Relaxed structures from a DFT study of the reaction In(CH3)3(g) → In(CH3)2* + CH3* (dissociative adsorption; In(CH3)2 goes to the N rest atom and CH3 to the In adatom) at an adatom and the nearest rest atom (bare In and bare N) on clean InN(000-1)-2×2 with In adatoms

They can include metastable forms and reference structures, such as a clean host or a free molecule. Learned potentials proposed many of the starting structures, and made any amorphous part.

A slab (C3H27In52N51), relaxed in r2SCAN+rVV10 with the first 45 atoms held:
133
Lattice="12.2549 0 0 -6.1275 10.6131 0 0 0 30" pbc="T T F"
H 3.659 0.852 6
H 9.687 2.743 6
H -1.092 3.481 6
H -2.468 4.389 6
H 3.56 6.281 6
H 5.036 7.019 6
H 3.659 7.927 6
H -2.567 9.818 6
H -1.092 10.556 6
N 4.085 0 6.337
N -2.042 3.538 6.337
N 4.085 7.075 6.337
H 10.213 0 6.707
H 1.021 1.769 6.707
H 7.149 1.769 6.707
H 4.085 3.538 6.707
H 1.021 5.307 6.707
H 7.149 5.307 6.707
H -2.043 7.075 6.707
H -5.106 8.844 6.707
H 1.021 8.844 6.707
In 4.085 0 8.457
In 10.213 0 8.457
In 1.021 1.769 8.457
In 7.149 1.769 8.457
In -2.042 3.538 8.457
In 4.085 3.538 8.457
In 1.021 5.307 8.457
In 7.149 5.307 8.457
In -2.043 7.075 8.457
In 4.085 7.075 8.457
In -5.106 8.844 8.457
In 1.021 8.844 8.457
N 2.042 0 9.145
N 8.17 0 9.145
N -1.021 1.769 9.145
N 5.106 1.769 9.145
N 2.042 3.538 9.145
N 8.17 3.538 9.145
N -1.021 5.307 9.145
N 5.106 5.307 9.145
N -4.085 7.075 9.145
N 2.042 7.075 9.145
N -1.021 8.844 9.145
N 5.106 8.844 9.145
In 8.175 0.008 11.299
In 5.102 1.765 11.294
In 11.215 1.771 11.306
In 8.179 3.527 11.314
In 2.05 3.55 11.293
In -1.023 5.301 11.294
In 5.092 5.309 11.314
In -4.08 7.084 11.299
In 2.051 7.064 11.314
In -1.035 8.847 11.314
In 5.105 8.841 11.294
In -4.074 10.598 11.306
N 1.02 1.766 11.928
N 7.147 5.304 11.944
N 1.02 8.842 11.944
N 4.088 0.013 12.034
N 7.131 1.769 12.017
N -2.033 3.547 12.034
N 4.089 3.523 12.026
N 1.007 5.303 12.026
N -2.034 7.061 12.017
N 4.093 7.089 12.026
N 7.134 8.848 12.025
N 4.096 10.602 12.026
In 1.021 1.768 14.052
In 7.148 5.306 14.083
In 1.021 8.843 14.083
In 4.106 0.039 14.199
In 7.108 1.768 14.183
In 4.106 3.498 14.191
In -2.019 3.575 14.199
In 0.976 5.305 14.191
In -2.023 7.04 14.184
In 4.105 7.11 14.192
In 7.103 8.845 14.191
In 4.109 10.574 14.191
N 2.028 0.022 14.792
N -0.994 1.767 14.793
N 2.028 3.514 14.79
N 8.17 3.539 14.767
N 5.107 5.303 14.768
N 2.039 7.075 14.768
N 8.167 7.075 14.766
N -1.02 8.845 14.767
N 2.044 10.611 14.766
N 5.109 1.769 15.098
N -1.023 5.309 15.099
N 5.105 8.842 15.1
In 2 0.071 16.913
In -0.938 1.768 16.913
In 2.002 3.467 16.912
In 8.124 3.652 16.907
In 5.226 5.286 16.909
In 8.093 6.98 16.907
In 1.965 7.168 16.909
In -0.9 8.861 16.908
In 1.998 10.498 16.907
In 5.105 1.769 17.385
In -1.021 5.307 17.386
In 5.106 8.842 17.388
N 7.148 5.307 17.685
N 1.022 8.844 17.685
N 10.141 0.135 17.779
N 1.022 1.769 17.801
N 7.306 1.768 17.765
N 10.141 3.402 17.776
N 4.002 3.666 17.776
N 1.174 5.299 17.777
N 4.005 6.937 17.768
N -2.122 7.212 17.766
N -4.953 8.85 17.779
N -2.125 10.483 17.776
In 9.151 1.769 18.941
In 3.083 5.339 18.948
In -3.045 8.811 18.942
In 1.018 1.763 19.976
H 3.064 0.102 20.302
H 10.807 0.84 20.314
H -1.442 2.708 20.302
H 3.057 3.415 20.262
H 1.435 4.352 20.267
H -4.683 9.781 20.3
C 2.086 3.603 20.726
C -4.049 10.551 20.749
C 11.166 1.776 20.753
H 11.021 1.783 21.831
H 2.172 3.747 21.8
H -3.974 10.42 21.827
